First-principles data

formula, system, theory, remark, result
Na single atom on a free-standing 1H-MoS₂ monolayer with a single O-for-S substitution in the top S layer, -, HSE06+rVV10 on r2SCAN+rVV10 geometries, not checked against measurements, "Eb(top→bottom) through the sheet, referenced to the landing site 7.45 eV; bottom-to-top penetration barrier (Eb) from the as-landed adsorbed state 7.05 eV"
the reactant complex of the gas-phase ligand exchange MoCl4 + Si2H6 → MoHCl3 + SiH3SiH2Cl, triplet, ωB97M-V//ωB97X-D3(BJ), not checked against measurements, enthalpy change from the free reactants at 298 K -14.1 kJ mol⁻¹
gas-phase dissociative ionization e⁻ + SiH2(OMe)2 → SiH2(OMe)⁺ + OCH3 + 2 e⁻, -, r2SCAN-D4//ωB97X-D3(BJ), not checked against measurements, thermochemical onset at 0 K 11.85 eV
a-SiO₂ slab with 4.1 surface OH per nm², "reaction [CH3O3S]* + HfCl4 → Cl* + [CH3O3S]HfCl3 at a full inhibitor layer of methanesulfonic acid (bound by MeSO3H + OH* → CH3SO3* + H2O; 3.4 per nm²), less one molecule per cell,, 1.45 nm² cell", r2SCAN+rVV10, not checked against measurements; one patch of a glass that a learned potential made; the slab has a lower form, "reaction energy before product desorption, relative to the separated reactants -0.79 eV"
non-crystalline In–Ga–Zn oxide with [In]:[Ga]:[Zn] = 1:4:1, "O atom (bonded to 2 Ga and 1 Zn; 3.78 Å from the defect) at an O vacancy (charge +2; the missing O was bonded to 1 In and 2 Ga; nearest metals Ga at 2.1 Å, Ga at 2.3 Å, Ga at 2.5 Å, In at 2.9 Å and Ga at 2.9 Å)", DFT (r2SCAN), "not checked against measurements; a learned potential made the glass; without the cell's charged background, about 0.2 eV higher per unit of positive charge; with the core hole its sign may differ", initial-state contribution to the O 1s binding energy shift from the average over O atoms in the defect-free film -0.21 eV; initial-state ΔBE(O 1s) vs. the same atom without the defect -0.11 eV
the gas-phase ion-pair formation e⁻ + AlMe2(NHMe) → AlMe2⁻ + NHMe⁺ (rearranged) + e⁻, -, r2SCAN-D4//ωB97X-D3(BJ), not checked against measurements, thermochemical onset at 0 K 9.54 eV
Cu(111) with adsorbed SiH₃CH₃, -, rev-vdW-DF2, this method missed its lab check on binding energies, "harmonic ΔG_ads at 200 °C, 10 Pa 0.72 eV; harmonic ΔG_ads at 300 °C, 10 Pa 0.95 eV; harmonic ΔG_ads at 400 °C, 10 Pa 1.18 eV"
Ga₂O₃ (amorphous), "O atom (bonded to 3 Ga; 3.07 Å from the defect) at an O vacancy (charge +2; the missing O was bonded to 3 Ga; nearest metals Ga at 2.2 Å, Ga at 2.3 Å, Ga at 2.7 Å, Ga at 3.3 Å and Ga at 3.8 Å)", DFT (r2SCAN), "not checked against measurements; a learned potential made the glass; without the cell's charged background, about 0.2 eV higher per unit of positive charge; with the core hole its sign may differ", initial-state contribution to the O 1s binding energy shift from the average over O atoms in the defect-free film 0.07 eV; initial-state ΔBE(O 1s) vs. the same atom without the defect 0.26 eV